DFT results

Task: estimate the AM05 result for MgAl2Se4 [I-42m, No. 121].
Answer: effective mass of electrons 0.18 mₑ

Q: What does DFT (r2SCAN) give for neutral Ag on the Sc site (Ag_Sc) in Sc2NiAg [P4/mmm, No. 123] (calculated in a cell of 32 atoms)?
A: The density of states N(E) averaged over approximately E_F ± 0.4 eV is 0.677 states/eV per atom.

Q: What does vdW-DF3-opt1 give for the Sc3AuIn2(110) surface [P4/mmm, No. 123] (film thickness 9.4 Å) (remark: doubtful: it includes the strain energy of another functional's geometry)?
A: The surface energy per unit area is 1.23 J/m2.

Q: What does PET-OMAD-S (machine-learned potential) give for NbW6Mo5 [Immm]?
A: The average volume per atom is 15.7 Å³/atom.

Task: estimate the DFT (r2SCAN) result for the LaCoBN(100) surface [P4/nmm, No. 129] (film thickness 12.9 Å).
Answer: work function Φ 2.95 eV

Task: estimate the DFT-PBEsol result for Sn substituting for As (Sn_As) in CuCoAs [P4/nmm, No. 129] (1/8 substitution).
Answer: substitutional energy 0.60 eV

Task: estimate the r2SCAN+rVV10+SOC result for the Ti2WMoC4(11-20) surface [R3m, No. 160] (film thickness 4.6 Å).
Answer: work function Φ 4.38 eV

Task: estimate the DFT (LDA) result for the (100) surface of Cr2As [P4/nmm] (5.2 Å film) (remark: doubtful).
Answer: density of states N(E) averaged over approximately E_F ± 0.2 eV 1.154 states/eV per atom, spin polarization near E_F 6.81 % and highest spin moment of any atom 2.667 Bohr magnetons

Task: estimate the DFT-PBEsol result for the neutral Rh vacancy (V_Rh) in Sr3RhN3 [P6_3/m, No. 176] (calculated in a cell of 28 atoms).
Answer: density of states N(E) averaged over approximately E_F ± 0.4 eV 0.754 states/eV per atom

Q: What does vdW-DF-cx give for the (100) surface of CaScSb [I4/mmm] (4.5 Å film)?
A: The work function Φ is 2.12 eV.

Task: estimate the PET-OMat-S (machine-learned potential) result for the La3Mn2N5(010) surface [Immm, No. 71] (film thickness 5.6 Å) (remark: not the ground state).
Answer: surface energy per unit area 1.26 J/m2

Task: estimate the v2-sregTM result for Sr2AlIn [Cm, No. 8].
Answer: theoretical energy band gap 0.00 eV

Q: What does PET-OMat-S (machine-learned potential) give for the (010) surface of TaCo [Cmcm] (12.4 Å film)?
A: The surface energy per unit area is 2.41 J/m2.

Task: estimate the DFT-PBEsol result for Ba2HgPSb [P21/m].
Answer: bulk modulus 31 GPa

Task: estimate the PET-OMAD-S (machine-learned potential) result for the TiIrCuAl(110) surface [F-43m, No. 216] (film thickness 10.7 Å).
Answer: surface energy per unit area 1.82 J/m2

Task: estimate the SevenNet-l3i5 (machine-learned potential) result for Hf8Ti4Os3Ru [I4/mmm, No. 139].
Answer: ΔH_f -0.37 eV per atom